At the optB88-vdW on rev-vdW-DF2 geometries level, an ordered monolayer of the sulfonic acid C6H6O3S (R-SO3H → RSO3* + H*, R = phenyl, H* on a surface anion) on bare rutile SnO$_2$(110) (Γ = 3.11 molecules nm⁻², 2/cell) (remark: not checked against measurements; sensitive to the slab's thickness) shows a reaction energy per molecule (from the uncoated surface and the gas, negative if favourable) of -3.15 eV.

At the r2SCAN+rVV10 on rev-vdW-DF2 geometries level, an ordered monolayer of the aminosilane C8H21NSi (O-H* + R-SiMe2(NMe2) → O-SiMe2R* + HNMe2, R = butyl) on hydroxylated wurtzite ZnO(0001), with 5.6 bridging OH per nm² (Γ = 2.77 molecules nm⁻², 1/cell) (remark: not checked against measurements; the polar slab has an unscreened field) shows a reaction energy per molecule (from the uncoated surface and the gas, negative if favourable) of -1.26 eV.

According to optB88-vdW on rev-vdW-DF2 geometries, an ordered monolayer of the alcohol C8H18O (R-OH → RO* + ½ H2, R = octyl) on bare NiAl(110) (4.33 molecules per nm², 1 per cell) (remark: not checked against measurements) has a reaction energy per molecule (from the uncoated surface and the gas, negative if favourable) of -1.91 eV.

According to rev-vdW-DF2, an ordered monolayer of the alkyne C10H18 (R-C≡CH → RCC* + ½ H2, R = octyl) on pristine (111) facet of Rh (Γ = 4.6 molecules nm⁻², 2/cell) (remark: not checked against measurements) has a reaction energy per molecule (from the uncoated surface and the gas, negative if favourable) of -2.62 eV, a reaction energy per area (from the uncoated surface and the gas, negative if favourable) of -12.0 eV/nm² and a work function of the uncoated surface of 5.46 eV.

At the rev-vdW-DF2 level, an ordered monolayer of the phosphonic acid C12H27O3P (R-PO(OH)2 → RPO3* + H2, R = dodecyl) on pristine (111) facet of Pt (Γ = 3.75 molecules nm⁻², 1/cell) (remark: not checked against measurements) shows a reaction energy per molecule (from the uncoated surface and the gas, negative if favourable) of -0.73 eV, a reaction energy per area (from the uncoated surface and the gas, negative if favourable) of -2.8 eV/nm² and a work function of the uncoated surface of 5.99 eV.

According to r2SCAN+rVV10 on rev-vdW-DF2 geometries, an ordered monolayer of the sulfonic acid C4H10O3S (R-SO3H → RSO3* + H*, R = butyl, H* on a surface anion) on bare GaN(10-10) (4.06 molecules per nm², 2 per cell) (remark: not checked against measurements) has a reaction energy per molecule (from the uncoated surface and the gas, negative if favourable) of -4.01 eV.

According to BEEF-vdW on rev-vdW-DF2 geometries, an ordered monolayer of the alcohol C4H10O (R-OH → RO* + ½ H2, R = butyl) on pristine (111) facet of Au (Γ = 5.49 molecules nm⁻², 2/cell) (remark: not checked against measurements; without the herringbone reconstruction) has a reaction energy per molecule (from the uncoated surface and the gas, negative if favourable) of 1.03 eV and a work function of the uncoated surface of 5.37 eV.

At the optB88-vdW on rev-vdW-DF2 geometries level, an ordered monolayer of the carboxylic acid C7H6O2 (R-COOH → RCOO* + H*, R = phenyl, H* on a surface anion) on pristine (10$\bar{1}$0) face of AlN (Γ = 3.24 molecules nm⁻², 1/cell) (remark: not checked against measurements) shows a reaction energy per molecule (from the uncoated surface and the gas, negative if favourable) of -5.09 eV.

At the optB88-vdW on rev-vdW-DF2 geometries level, an ordered monolayer of the thiol C8H18S (R-SH → RS* + ½ H2, R = octyl) on pristine (110) facet of Cu (Γ = 4.46 molecules nm⁻², 2/cell) (remark: not checked against measurements; without the metal adatoms that real thiolates bind; a thicker slab binds a little more weakly) shows a reaction energy per molecule (from the uncoated surface and the gas, negative if favourable) of -2.35 eV.

At the r2SCAN+rVV10 on rev-vdW-DF2 geometries level, an ordered monolayer of the thiol C6HF5S (R-SH → RS* + ½ H2, R = pentafluorophenyl) on bare Ta(110) (3.26 molecules per nm², 2 per cell) (remark: not checked against measurements; a ring has leant over, and binds through its carbons) shows a reaction energy per molecule (from the uncoated surface and the gas, negative if favourable) of -3.86 eV.

According to optB88-vdW on rev-vdW-DF2 geometries, an ordered monolayer of the alkyne C8H6 (R-C≡CH → RCC* + ½ H2, R = phenyl) on pristine (110) face of RuAl (Γ = 3.19 molecules nm⁻², 2/cell) (remark: not checked against measurements; r2SCAN+rVV10's magnetism here may be an artefact) has a reaction energy per molecule (from the uncoated surface and the gas, negative if favourable) of -2.46 eV.

According to optB88-vdW on rev-vdW-DF2 geometries, an ordered monolayer of the alcohol C12H26O (R-OH → RO* + H*, R = dodecyl, H* on a surface anion) on pristine (100) face of MgO (Γ = 3.79 molecules nm⁻², 1/cell) (remark: not checked against measurements; protons moved, so the layer isn't quite the equation's product) has a reaction energy per molecule (from the uncoated surface and the gas, negative if favourable) of -2.07 eV.

At the r2SCAN+rVV10 on rev-vdW-DF2 geometries level, an ordered monolayer of the phosphonic acid C18H39O3P (R-PO(OH)2 → RPO3H* + ½ H2, R = octadecyl) on bare CoSi2(111), ending in a Si-Co-Si trilayer (Γ = 4.1 molecules nm⁻², 2/cell) (remark: not checked against measurements; a proton has passed between the heads, so the equation gives their average form; includes a rearrangement of the surface) shows a reaction energy per molecule (from the uncoated surface and the gas, negative if favourable) of -3.86 eV.

At the BEEF-vdW on rev-vdW-DF2 geometries level, an ordered monolayer of the phosphonic acid C6H7O3P (R-PO(OH)2 → RPO3H* + H*, R = phenyl, H* on a surface anion) on pristine (110) face of RuO$_2$ (Γ = 2.55 molecules nm⁻², 1/cell) (remark: not checked against measurements; r2SCAN+rVV10's magnetism here may be an artefact; without spin, though the layer may be magnetic) shows a reaction energy per molecule (from the uncoated surface and the gas, negative if favourable) of -3.14 eV.

According to r2SCAN+rVV10 on rev-vdW-DF2 geometries, an ordered monolayer of the sulfonic acid C12H26O3S (R-SO3H → RSO3* + H*, R = dodecyl, H* on a surface anion) on bare tetragonal SrTiO3(001), TiO2-ended (Γ = 4.95 molecules nm⁻², 3/cell) (remark: not checked against measurements) has a reaction energy per molecule (from the uncoated surface and the gas, negative if favourable) of -3.25 eV.